HSE06 gives interstitial Ag in amorphous Sc2O3 (mean over sites) (remark: this method failed its lab check; a learned potential made the glass) an effective on-site correlation energy U at charge +2 of 0.03 eV, an effective on-site correlation energy U at charge +1 of 3.29 eV and an effective on-site correlation energy U at charge 0 of -0.45 eV.

r²SCAN+rVV10 gives melt-quenched amorphous Ga0.62Zn0.38O1.31 (remark: a learned potential made the glass; this method failed its lab check; its conductivities tend to be low) an Allen–Feldman (AF) thermal conductivity at T = 300 K of 0.799 W m-1 K-1 and a thermal diffusivity α at 300 K of 0.310 mm²/s.

r2SCAN gives melt-quenched amorphous Si0.8Sc0.2OxNy (N/(N+O) = 0.3) (remark: a learned potential made the glass) a formation energy per atom of -2.423 eV atom⁻¹.

r2SCAN predicts that melt-quenched amorphous Al0.92Hf0.08O1.54 (remark: a learned potential made the glass) has a static relative permittivity of 10.148.